Formula	Space group	Functional	Energy of mixing from Na2AgTlCl6 and Na2AgTlBr6 in the R3 structure [meV/atom]
Na2AgTlBr5Cl	P1, no. 1	DFT-LDA	2.105